According to r2SCAN+rVV10, a surface Hf atom (bonded to 5 O, and to O and C of the adsorbate; 0.8 Å below the adsorbate-free surface's top heavy atom) beside intact adsorbed CO2 on clean (001)-oriented monoclinic HfO2 surface (surface coverage 0.95 nm⁻²) (remark: the surface is metastable, as it has a lower form) has a min. Hf-O bond distance of 1.92 Å, a d_max(Hf–O) of 2.41 Å, a length of the Hf-O bond to the adsorbed species of 2.29 Å and a length of the Hf-C bond to the adsorbed species of 2.65 Å.